Simulation summary

- Cs2KLa3Te6 (C2/m): PBEsol ε(0) 13.3
- Ba2CaNbO6 (C2/m): r²SCAN lowest zone-center optical phonon frequency (negative if imaginary) 32.12 cm-1
- In7As2Sb5 (R3m, rhombohedral): r²SCAN cell parameter a 4.550 angstrom, c 77.96 angstrom, theoretical density 5.568 g/cm³, mean nearest-neighbour distance 2.753 angstrom
- xenon (P63/mmc, hexagonal), external pressure of 3 GPa: rVV10 (remark: without LO-TO splitting) highest optical phonon frequency at Γ 95 cm-1
- SrRuZnH6 (R3m), on the lattice of SrRuCdH6: OFR2 calculated Eg 2.39 eV
- Sr2CuSi (R3m): r²SCAN ρ × λ parallel to the c axis 264.2 10⁻¹⁶ Ω m²
- intermetallic NbW3 (P4/mmm, tetragonal): PBEsol second-order elastic constant C13 185.6 GPa, second-order elastic constant C33 487.2 GPa, second-order elastic constant C44 115.6 GPa, Poisson's ratio νH in the Hill approximation 0.304, longitudinal wave velocity of the polycrystalline aggregate 5.248 km s⁻¹, transverse acoustic velocity vT in polycrystalline form 2.783 km s⁻¹
- Mg2GaBiO6 (R3), -4.5% biaxial strain in the (10-10) plane, other dimensions held: r²SCAN lowest zone-center optical phonon frequency (negative if imaginary) 194.1 cm-1, mean electronic dielectric constant ε∞ 4.320, mean long-wavelength refractive index 2.078
- HgCd3Sb4As4 (R3m, rhombohedral), +1.5% (0001) biaxial strain: r²SCAN DOS near EF (about ±0.4 eV) 0.373 states/eV per atom, average in-plane normal stress (+ tensile, − compressive) 1.076 GPa
- AgMgZnGaS4 (I-4): r2SCAN+D4 hole effective mass mh* harmonically averaged over directions 0.733 m₀, Γ-point frequency of the computational cell's topmost phonon branch 362.5 cm-1, mixing enthalpy with respect to I-42m AgZn2GaS4 and I-42m AgMg2GaS4 0.447 meV per atom
- hafnium zirconium vanadium nitride Hf2ZrVN4 (Pmm2, orthorhombic): BLYP (remark: doubtful: it includes the strain energy of another functional's geometry) formation energy from the elements -1.61 eV per atom
- AlAuSSe (I212121, orthorhombic), keeping the AgAlSSe lattice: r²SCAN mean nearest-neighbour distance 2.365 angstrom, mean distance d_avg of the 4 nearest atoms from the Au site 2.627 angstrom
- Bi2Sc4AsTe (Cmmm, orthorhombic): optB88-vdW DOS near EF (about ±0.2 eV) 0.397 states/eV per atom
- Ga2Al (P4/mmm): HSE06 calculated Eg 0.00 eV
- silver magnesium gallium selenide AgMg2GaSe4 (I-42m, tetragonal): LAK calculated Eg 2.39 eV
- copper tin germanide Cu10SnGe (C2/m, monoclinic), external pressure of 6 GPa: BLYP DOS near EF (about ±0.4 eV) 0.273 states/eV per atom